Computed values

YCoNiB2 [I-4m2]
functional: r2SCAN meta-GGA
ε″ (interband, 0.5 eV): 19
ε″ (interband, 0.75 eV): 29
ε″ (interband, 1 eV): 37
ε″ (interband, 1.25 eV): 23
ε″ (interband, 1.5 eV): 15
ε″ (interband, 2 eV): 16

triclinic C8H7N3O4 [P-1]
functional: r2SCAN+rVV10
conduction-band density-of-states effective mass: 6.5 m0
effective density of states in the conduction band at 300 K: 4.1e+20 cm^-3
E_CB2 − E_CB1: 0.02 eV
m_h: 10 m0
m*_DOS,h: 13 m0
effective density of states at the valence band edge at 300 K: 1.1e+21 cm^-3

orthorhombic Y3Ni3Zn [Cmcm]
functional: r2SCAN meta-GGA
ε″ (interband, 3 eV): 13
ε″ (interband, 5 eV): 4.8

Sc4AsP2Se [P2/m]
functional: r2SCAN meta-GGA
Drude plasma energy ħΩ_p: 3.88 eV
RMS Fermi velocity: 6.91 ×10⁵ m/s
figure of merit ρ_0λ: 22.7 ×10⁻¹⁶ Ω m²
lowest Drude plasma frequency: 3.76 eV
ω_p,max: 3.98 eV
best-axis ρλ: 21.8 ×10⁻¹⁶ Ω m²

monoclinic CaLaFeSnO6 [Pc]
functional: HSE06 hybrid DFT
largest magnitude of the magnetisation integrated over one Fe-centred atomic sphere: 4.05 μB

orthorhombic LaYNiRh [Amm2]
functional: r2SCAN meta-GGA
450 nm reflectance: 55 %
550 nm reflectance: 57 %
633 nm reflectance: 58 %
650 nm reflectance: 58 %

orthorhombic AcCm3N4 [Amm2]
functional: r2SCAN meta-GGA
theoretical band gap including spin-orbit coupling: 0.00 eV

Ca3Ge5 [Cmcm]
functional: r2SCAN meta-GGA
Ge 4s orbital occupancy per atom: 1.6
centre of gravity of the occupied Ge 4s states with respect to the Fermi energy: -8.23 eV
Ge 4p orbital occupancy per atom: 3.1
centre of gravity of the occupied Ge 4p states with respect to the Fermi energy: -2.97 eV

orthorhombic TiRh3Ga2 [Cmmm]
functional: r2SCAN meta-GGA
theoretical E_g: 0.00 eV

ScCuAu [I4mm]
functional: r2SCAN meta-GGA
N(E_F) including spin-orbit coupling: 0.34 per eV per atom

rhombohedral Ca2UMoO6 [R3]
functional: r2SCAN+U
⟨V_Bader⟩(Ca): 12.2 Å³
⟨V_Bader⟩(U): 15.4 Å³
⟨V_Bader⟩(Mo): 12.7 Å³
⟨V_Bader⟩(O): 14.2 Å³

rhombohedral Ti2Co3Si2 [R3m]
functional: r2SCAN meta-GGA
remark: metallic, and in good metals electrons carry most of the heat
ratio of bulk modulus to shear modulus: 2.00
speed of longitudinal sound waves: 7.31 km/s
shear wave velocity: 4.01 km/s
v_m: 4.47 km/s
T_Debye: 573 K
minimal lattice thermal conductivity (k_min): 1.6 W/mK